DFT results

crystal; space group; system; theory; remark; ²⁹Si a_iso [MHz]; ²⁹Si anisotropic HFCC A_aniso (A∥ = A_iso + 2A_aniso) [MHz]
β-Si3N4; P63/m; Al on Si's site next to interstitial O, charge +1, spin 1, about C1 symmetry, nucleus: Si with 4 N at 1.71 to 1.78 Å, 1.78 Å from the atom with the most spin; PBEsol on HSE06 geometries; the isotropic part lacks core polarization; 7.50; -0.14